First-principles data

r2SCAN gives W at the Σ7 (321)[-111] symmetric tilt grain boundary in bcc Mo (one Mo atom replaced by solute per 0.93 nm² of GB, 3.6 Å from the boundary plane) (remark: this method missed its lab check) a segregation energy from a substitutional site in bulk Mo (negative if bound) of 0.03 eV. ωB97X-D3(BJ) gives gaseous InCl2(NEt2)⁻ (doublet, anion of: dichloro(diethylamido)indium) a In-Cl distance (center to ligand) of 2.457 Å, a In-N distance of 2.115 Å, a Cl-In-Cl angle of 106 degrees, a smallest Cl-In-N angle of 103 degrees and a largest Cl-In-N angle of 108 degrees.